DFT results

r²SCAN+rVV10 predicts that initially unpassivated aluminum (100) surface with bromine adsorbed to an areal density of 0.8 atoms/nm² (in-plane supercell area: 1.27 nm2) has a N_broken (back bonds, per cell) of 0.
r²SCAN+rVV10 on rescaled rev-vdW-DF2 geometries predicts that Ag in place of one Ti atom in the top plane of the Ti(0001) surface (remark: the same calculation in rev-vdW-DF2 missed its lab check on pure metals; magnetic, but relaxed without spin) has a substitutional energy of Ag at the Ti site (μ_Ag and μ_Ti from the pure solids) of -0.57 eV and an E_seg (vs. equivalent site 4.5 Å deep, negative when this site is preferred) of -0.83 eV.
r²SCAN+rVV10 gives the etch step (*Si)SiI3 → *SiI + SiI2(g) (SiI2 leaving; once the site has reacted with 2 HI) on Si(100)-(2×1), with one H on each dimer atom (1.18 nm² cell) (remark: may include the relief of strain in an etched pit) a Si–I distance of the newly created bond at the product geometry of 2.54 angstrom.
ωB97X-D3(BJ) predicts that the transition state of the gas-phase ligand exchange Rh(hfac)(CO)2 + SiH2Cl2 → RhH(CO)2 + SiHCl2OC(CF3)(CHC(CF3)(O)) (singlet path; hfac: hexafluoroacetylacetonate) has a bond-forming Si···O distance of 1.76 angstrom and a Mayer bond order between the bond-forming Si and O atoms of 0.79.